{"formula": "a-InGaZnO4 (cooling rate 270 K/ps)", "case": "Zn atom (bonded to 5 O; to 4 O without the defect; 3.50 Å from the defect) at an O vacancy holding two H (charge 0; as two H on metals; the missing O was bonded to 1 In, 1 Ga and 2 Zn; nearest metals Ga at 1.9 Å, Zn at 2.1 Å, Zn at 3.1 Å, In at 3.3 Å and In at 3.4 Å)", "xc": "r²SCAN", "remark": "such values missed their lab check; a learned potential made the glass; includes a lasting rearrangement of the glass", "⁶⁷Zn C_Q [MHz]": -26.6, "η (EFG)": 0.55}